We ran LAK on AuGaSTe (No. 9) and found that its orientationally averaged effective hole mass (harmonic average) is 0.665 m₀.
We ran r2SCAN on In5GaAlN7 (No. 160) (-1% uniaxial strain along [0001]) (remark: doubtful) and found that its orientationally averaged effective hole mass (harmonic average) is 0.675 m₀.